Simulation summary

| Formula | Symmetry | Case | Theory | Remark | Isotropic hyperfine coupling constant of ¹⁷⁷Hf [MHz] | ¹⁷⁷Hf dipolar HFC A_dip (A∥ = A_iso + 2A_dip) [MHz] |
|---|---|---|---|---|---|---|
| HfO2 | Pca21 | Ti on Hf's site next to interstitial H, charge 0, spin 1/2, about C1 symmetry, nucleus: Hf with 7 O at 2.03 to 2.23 Å, 3.89 Å from the atom with the most spin | HSE06 | hardly checked against measurements for such a metal; the electron may be partly the host's own; the isotropic part lacks core polarization | 3.91 | 0.30 |